Simulation summary

crystal	space group	theory	result
Pt8YLa3	R3m	DFT-r2SCAN	nearest neighbours (Pt–Pt) 2.72 Å; nearest neighbours (La–Pt) 3.19 Å; nearest neighbours (Y–Pt) 3.20 Å
ScMgZrIr	F-43m	DFT-r2SCAN	mean Bader charge (Sc) 1.53 e; mean Bader charge (Mg) 1.38 e; mean Bader charge (Zr) 1.21 e; mean Bader charge (Ir) -4.12 e
FrAg4Cl7	Immm	r2SCAN+rVV10	mean Bader charge (Fr) 0.90 e; mean Bader charge (Ag) 0.74 e; mean Bader charge (Cl) -0.55 e
Sr2YHfAs4	P2/m	r2SCAN+rVV10	electrons per atom (filled shells, Y 4d) 2.0; electrons per atom (filled shells, Hf 5d) 2.7; electrons per atom (filled shells, As 4s) 1.6; band centre from the Fermi level (filled shells, As 4s) -9.73 eV; electrons per atom (filled shells, As 4p) 4.2; band centre from the Fermi level (filled shells, As 4p) -1.61 eV
MgAl2TeS6	C2/c	DFT-r2SCAN	quadrupole coupling size (Al) 6.47 MHz; highest NQR line (Al) 1.93 MHz; field gradient Vzz (Te) 16.4 ×10²¹ V/m²; field gradient's asymmetry (Te) 0.62
Am2KCs2Si4O14	Cmmm	DFT-r2SCAN	nearest neighbours (Si–O) 1.61 Å; nearest neighbours (Am–O) 2.10 Å; nearest neighbours (K–O) 2.85 Å; nearest neighbours (Cs–O) 3.22 Å
Zr5MnN6	C2/m	DFT-r2SCAN	volume 11.9 Å³ per atom
CaMnSe2O8	I-4m2	r2SCAN+U	quadrupole coupling size (Mn) 11.7 MHz; highest NQR line (Mn) 3.52 MHz